Simulation summary

Ge(100)-(2×1) slab with one OH at the same end of every dimer in a row and one H at the opposite end, surface O atom (bonded to Ge, and to Mg of the adsorbate; level with the adsorbate-free surface's top heavy atom) beside the adsorbed product of the step O-H* + MgCp2 → O-Mg(C5H5)* + CpH, adsorption density 0.78 nm⁻² by r²SCAN+rVV10 (remark: the product may have lower forms) → r(O-Ge) 1.72 Å, d(O–Mg_ads) 1.88 Å